Formula, Case, Functional, Remark, "avg. O Born effective charge (BEC, aa component) [e]", bb component of the Born effective charge tensor averaged over O sites [e], Average c-axis Born charge of oxygen [e]
perovskite SrZrO3 with 1 La and 1 Li both substituting for Sr per 8 formula units, "lowest arrangement found, stress-free, space group Pm, pseudocubic axes a ≤ b ≤ c", PBEsol on r2SCAN+rVV10 geometries, not checked against measurements, -2.81, -2.78, -2.77
rock-salt CaO supercell with 8 of its 16 Ca atoms replaced by Ba, "one quasi-random cell, stress-free, space group P1, pseudocubic axes a ≤ b ≤ c", PBEsol on r2SCAN+rVV10 geometries, not checked against measurements, -2.55, -2.56, -2.52